We ran r²SCAN on a Si vacancy near the interface of SiO2 on Si0.75Ge0.25(110) strained to Si (6.5 Å into the Si0.75Ge0.25 from interface 2, at a site bonded to 2 Ge + 2 Si) (remark: one site in one model; one charge is only metastable; the same calculation in HSE06 missed its lab check) and found that its Fermi level position above the Si$_{0.75}$Ge$_{0.25}$ VBM where the stable charge state changes between +2 and +1 is -0.47 eV and its Fermi level position above the Si$_{0.75}$Ge$_{0.25}$ VBM where the stable charge state changes between +1 and 0 is -0.34 eV.